Computed values

We ran r²SCAN+D3(BJ) on gallium monoselenide (GaSe) (space group F-43m, #216) and found that its density of states N(E) averaged over approximately EF ± 0.2 eV is 0.745 states/eV per atom, its ⟨vF⟩ is 4.224 10⁵ m/s and its ΔE (vs. P-6m2 phase) is 490.9 meV per atom. We ran PBE on In2Ag9Au (space group Cmmm, #65) (under biaxial strain of -1.2% in the (001) plane) and found that its longest Au–neighbour distance in the first coordination sphere is 2.959 Å and its strain along the (001) plane normal is 1.549 %.